DFT results

hybrid DFT (HSE06) gives Eu4Sb2O (I4/mmm) ((001)-plane biaxial strain: +0.8%) a max. atomic spin moment m_s of 6.733 Bohr magnetons.